When neutral C in an interstitial position (Cᵢ) in In9 Mg2 Sr1 in P4/mmm, #123 (24-atom cell) is calculated with HSE12s, the density of states within about 0.4 eV of the Fermi level is 0.367 states/eV per atom.